Calculated properties

C₉H₁₈Cl₄N₃O₂P₃ (P-1) / r²SCAN+rVV10 / C 2p orbital occupancy per atom 3.1 / band center ε_2p − E_VBM of occupied C states -3.27 eV / H 1s orbital occupancy per atom 0.8 / band center ε_1s − E_VBM of occupied H states -3.78 eV / P 3p orbital occupancy per atom 1.5 / band center ε_3p − E_VBM of occupied P states -5.74 eV